First-principles data

SrNi5Sn3 intermetallic [Cmcm, orthorhombic] by r²SCAN → magnetic moment per atom 0.0 μ_B/atom